First-principles data

Calculations on the transition state of the gas-phase protolysis WOCl4 + (CH3)2NNH2 → WO(CH3N(CH3)NH)Cl3 + HCl (singlet path) with ωB97X-D3(BJ) yield a r_H–Cl (forming bond) of 1.47 Å and a BO_Mayer(H–Cl) of the forming bond of 0.64.
Calculations on the activated complex in the gas-phase reaction between SiCl3(CH2CH2CH3) and HOSiH2OSiH2OH yielding SiCl2(CH2CH2CH3)(OSiH2OSiH2OH) and HCl (singlet path; second reactant: a molecular model of a pair of neighbouring silanols; surface modeled: silica) with ωB97X-D3(BJ) yield a r_H–Cl (forming bond) of 1.91 Å and a BO_Mayer(H–Cl) of the forming bond of 0.24.
Calculations on the gas-phase reaction HCl + SiH(OSiH3)3 → H2 + SiCl(OSiH3)3 (second reactant: a molecular model of a hydride; surface modeled: silica) with ωB97X-D3(BJ) yield a d(H-Cl) for the reacting bond of reactant 1 of 1.28 Å, a MBO of the reacting H–Cl bond in reactant 1 of 0.99, a reacting Si-H bond distance in reactant 2 of 1.47 Å, a MBO of the reacting Si–H bond in reactant 2 of 0.97 and a q_Hirshfeld(Si) at the reaction site in reactant 2 of 0.56 e.
Calculations on the activated complex in the gas-phase reaction between HCl and Si(NH2)(OSiH3)3 yielding NH3 and SiCl(OSiH3)3 (singlet path; second reactant: a molecular model of an amino group on oxide; surface modeled: silicon oxynitride) with ωB97X-D3(BJ) yield a length of the H-Cl bond being cleaved of 2.16 Å, a MBO of the breaking H–Cl bond of 0.13, a length of the Si-N bond being cleaved of 1.88 Å, a MBO of the breaking Si–N bond of 0.83, a r_H–N (forming bond) of 1.03 Å and a BO_Mayer(H–N) of the forming bond of 0.89.
With ωB97X-D3(BJ), we obtain for the reactant-side complex on the gas-phase pathway from HfCl4 + Si(OH)(NH2)3 to Hf(OSi(NH2)3)Cl3 + HCl (singlet; second reactant: a molecular model of a silanol on nitride; surface modeled: silicon nitride) a r(H–Cl) for the bond made in the reaction of 3.15 Å and a Mayer bond order of the H–Cl bond formed in the reaction of 0.00.
Calculations on the silyl-transfer reaction AlCl3 + SiH2Cl2 → Al(SiHCl2)Cl2 + HCl in the gas phase with ωB97X-D3(BJ) yield a r(H–Cl) for the bond formed in the second product of 1.28 Å and a H-Cl Mayer BO (bond formed, product 2) of 0.99.
Calculations on the activated complex of the gas-phase reaction in which SiH4 silylates SiH2Cl2 to yield SiH3SiH2Cl and HCl (along the singlet reaction coordinate) with ωB97X-D3(BJ) yield a r_H–Cl (forming bond) of 1.71 Å and a BO_Mayer(H–Cl) of the forming bond of 0.29.
Calculations on the TS structure for the gas-phase reaction between MoCl5 and Si(OOH)(OSiH3)3 forming Mo(OOSi(OSiH3)3)Cl4 with loss of HCl (doublet path; second reactant: a molecular model of a hydroperoxide; surface modeled: silica) with ωB97X-D3(BJ) (remark: another of the model's groups binds in the highest saddle, which may lie too low) yield a r_H–Cl (forming bond) of 1.50 Å and a BO_Mayer(H–Cl) of the forming bond of 0.58.
With ωB97X-D3(BJ), we obtain for the saddle point for the gas-phase BCl3 + N2H4 → BCl2NHNH2 + HCl protonolysis reaction (along the singlet reaction coordinate) a r_H–Cl (forming bond) of 1.65 Å and a BO_Mayer(H–Cl) of the forming bond of 0.46.
With ωB97X-D3(BJ), we obtain for the gas-phase reaction HfCl4 + HOSiH2OSiH2OH → Hf(OSiH2OSiH2OH)Cl3 + HCl (second reactant: a molecular model of a pair of neighbouring silanols; surface modeled: silica) a r(H–Cl) for the bond formed in the second product of 1.28 Å and a H-Cl Mayer BO (bond formed, product 2) of 0.99.
Calculations on the reactant complex of the gas-phase reaction MoOCl4 + Si(OH)(CH3)(OSiH3)2 → MoO(OSi(CH3)(OSiH3)2)Cl3 + HCl (singlet; second reactant: a molecular model of a silanol beside a methyl; surface modeled: a low-k organosilicate) with ωB97X-D3(BJ) yield a r(H–Cl) for the bond made in the reaction of 2.62 Å and a Mayer bond order of the H–Cl bond formed in the reaction of 0.00.
With ωB97X-D3(BJ), we obtain for the pre-reactive complex in the gas-phase reaction of SiCl(CH3)3 with HOSiH2OSiH2OH to give Si(CH3)3(OSiH2OSiH2OH) and HCl (singlet; second reactant: a molecular model of a pair of neighbouring silanols; surface modeled: silica) a r(H–Cl) for the bond made in the reaction of 2.44 Å and a Mayer bond order of the H–Cl bond formed in the reaction of 0.06.
Calculations on the saddle point for the gas-phase RhCl3 + HCOOH → Rh(HCOO)Cl2 + HCl protonolysis reaction (along the singlet reaction coordinate) with ωB97X-D3(BJ) yield a r_H–Cl (forming bond) of 1.35 Å and a BO_Mayer(H–Cl) of the forming bond of 0.79.
Calculations on the activated complex of the gas-phase reaction in which SiH4 silylates CrO2Cl2 to yield CrO2(SiH3)Cl and HCl (along the singlet reaction coordinate) with ωB97X-D3(BJ) yield a r_H–Cl (forming bond) of 1.48 Å and a BO_Mayer(H–Cl) of the forming bond of 0.48.
Calculations on the saddle point for the gas-phase MoO2Cl2 + HI → MoO2ClI + HCl protonolysis reaction (along the singlet reaction coordinate) with ωB97X-D3(BJ) yield a r_H–Cl (forming bond) of 1.69 Å and a BO_Mayer(H–Cl) of the forming bond of 0.31.
With ωB97X-D3(BJ), we obtain for the pre-reactive complex in the gas-phase reaction of WCl5 with HOSiH2OSiH2OH to give W(OSiH2OSiH2OH)Cl4 and HCl (doublet; second reactant: a molecular model of a pair of neighbouring silanols; surface modeled: silica) a r(H–Cl) for the bond made in the reaction of 2.82 Å and a Mayer bond order of the H–Cl bond formed in the reaction of 0.00.
Calculations on the activated complex of the gas-phase reaction in which SiH4 silylates ZrCl4 to yield Zr(SiH3)Cl3 and HCl (along the singlet reaction coordinate) with ωB97X-D3(BJ) yield a r_H–Cl (forming bond) of 1.38 Å and a BO_Mayer(H–Cl) of the forming bond of 0.68.
Calculations on the gas-phase reaction HCl + Si(NH2)3 → H + SiCl(NH2)3 (second reactant: a molecular model of a K centre, which is a threefold Si with an unpaired electron; surface modeled: silicon nitride) with ωB97X-D3(BJ) yield a d(H-Cl) for the reacting bond of reactant 1 of 1.28 Å and a MBO of the reacting H–Cl bond in reactant 1 of 0.99.
With ωB97X-D3(BJ), we obtain for the activated complex in the gas-phase reaction between HCl and SiF(OSiH3)3 yielding HF and SiCl(OSiH3)3 (singlet path; second reactant: a molecular model of a fluoride; surface modeled: silica) a length of the H-Cl bond being cleaved of 1.72 Å, a MBO of the breaking H–Cl bond of 0.31, a length of the Si-F bond being cleaved of 1.94 Å, a MBO of the breaking Si–F bond of 0.55, a r_H–F (forming bond) of 1.02 Å and a BO_Mayer(H–F) of the forming bond of 0.66.
With ωB97X-D3(BJ), we obtain for the saddle point for the gas-phase BCl3 + HN(CH3)2 → BCl2N(CH3)2 + HCl protonolysis reaction (along the singlet reaction coordinate) a r_H–Cl (forming bond) of 1.67 Å and a BO_Mayer(H–Cl) of the forming bond of 0.50.
With ωB97X-D3(BJ), we obtain for the transition state for SiCl(CH3)3 + Si(OH)(CH3)(OSiH3)2 → Si(CH3)(OSiH3)2(OSi(CH3)3) + HCl in the gas phase (singlet path; second reactant: a molecular model of a silanol beside a methyl; surface modeled: a low-k organosilicate) a r_H–Cl (forming bond) of 1.98 Å and a BO_Mayer(H–Cl) of the forming bond of 0.17.
With ωB97X-D3(BJ), we obtain for the gas-phase reaction HCl + cyclo[OSiH2OSiH2OSiH2] → HOSiH2OSiH2OSiH2Cl (second reactant: a molecular model of a siloxane ring of three Si; surface modeled: silica) a d(H-Cl) for the reacting bond of reactant 1 of 1.28 Å, a MBO of the reacting H–Cl bond in reactant 1 of 0.99, a reacting Si-O bond distance in reactant 2 of 1.64 Å, a MBO of the reacting Si–O bond in reactant 2 of 1.11 and a q_Hirshfeld(Si) at the reaction site in reactant 2 of 0.51 e.
With ωB97X-D3(BJ), we obtain for the reactant adduct in the vapor-phase protolysis step CuCl + CH3OH → Cu(CH3O) + HCl (spin singlet) a r(H–Cl) for the bond made in the reaction of 4.53 Å and a Mayer bond order of the H–Cl bond formed in the reaction of 0.00.
Calculations on the product complex of the gas-phase protolysis RhCl(PF3)2 + HI → RhI(PF3)2 + HCl (singlet) with ωB97X-D3(BJ) yield a r(H–Cl) for the bond made in the reaction of 1.31 Å and a Mayer bond order of the H–Cl bond formed in the reaction of 0.88.
Calculations on the activated complex of the gas-phase reaction in which SiH4 silylates IrCl(CO)3 to yield Ir(SiH3)(CO)3 and HCl (step 2 of 2 along the singlet reaction coordinate) with ωB97X-D3(BJ) yield a r(H–Cl) for the bond made in the reaction of 1.48 Å and a Mayer bond order of the H–Cl bond formed in the reaction of 0.58.
Calculations on the activated complex of the gas-phase reaction in which SiH4 silylates RhCl(PF3)2 to yield Rh(SiH3)(PF3)2 and HCl (along the singlet reaction coordinate) with ωB97X-D3(BJ) yield a r_H–Cl (forming bond) of 1.48 Å and a BO_Mayer(H–Cl) of the forming bond of 0.53.
Calculations on the reactant complex of the gas-phase protolysis PtCl2(CO)2 + CH3OH → Pt(CH3O)Cl(CO)2 + HCl (singlet) with ωB97X-D3(BJ) yield a r(H–Cl) for the bond made in the reaction of 2.51 Å and a Mayer bond order of the H–Cl bond formed in the reaction of 0.05.
With ωB97X-D3(BJ), we obtain for the saddle point for the gas-phase WOCl4 + HCOOH → WO(HCOO)Cl3 + HCl protonolysis reaction (along the singlet reaction coordinate) a r_H–Cl (forming bond) of 1.29 Å and a BO_Mayer(H–Cl) of the forming bond of 0.96.
Calculations on the reactant adduct in the vapor-phase protolysis step TiCl4 + CH3OH → Ti(CH3O)Cl3 + HCl (spin singlet) with ωB97X-D3(BJ) yield a r(H–Cl) for the bond made in the reaction of 2.59 Å and a Mayer bond order of the H–Cl bond formed in the reaction of 0.02.
Calculations on the transition state of the gas-phase reaction MoCl5 + C6H5OH → Mo(OC6H5)Cl4 + HCl (doublet path; second reactant: a molecular model of a phenolic hydroxyl; surface modeled: an oxidised carbon mask, or a resist) with ωB97X-D3(BJ) yield a r_H–Cl (forming bond) of 1.45 Å and a BO_Mayer(H–Cl) of the forming bond of 0.64.
With ωB97X-D3(BJ), we obtain for the gas-phase transition state en route from MoOCl3 and HCl to the addition product Mo(OH)Cl4 (reaction path with spin multiplicity 2) a length of the H-Cl bond being cleaved of 1.61 Å, a MBO of the breaking H–Cl bond of 0.43, a r_Mo–Cl (forming bond) of 2.58 Å, a BO_Mayer(Mo–Cl) of the forming bond of 0.61, a r_H–O (forming bond) of 1.19 Å and a BO_Mayer(H–O) of the forming bond of 0.46.
Calculations on the gas-phase addition reaction of MoOCl4 with HCl giving Mo(OH)Cl5 with ωB97X-D3(BJ) yield a r_H–Cl (broken bond, product geometry) of 2.47 Å, a Mayer bond order (MBO) of the cleaved H–Cl bond in the product of 0.02, a length of the newly formed Mo–Cl bond in the product of 2.35 Å, a Mayer's bond order for the new molybdenum-chlorine bond in the reaction product of 1.02, a length of the newly formed H–O bond in the product of 0.97 Å and a Mayer's bond order for the new hydrogen-oxygen bond in the reaction product of 0.92.